{"compound": "clean TiN(100)", "system": "Zr atom (in Cl3Zr; bonded to 3 Cl, and to N of the surface) of the adsorbed product of the step ZrCl4 → ZrCl3* + Cl*, coverage 0.86 × 10¹⁴ cm⁻²", "method": "r2SCAN+rVV10", "remark": "the product may have lower forms", "length of the shortest zirconium–chlorine bond [angstrom]": 2.41, "d_max(Zr–Cl) [angstrom]": 2.44, "distance from adsorbate Zr to the bonded surface N atom [angstrom]": 2.08, "height above the topmost non-hydrogen atom of the adsorbate-free surface [angstrom]": 2.2}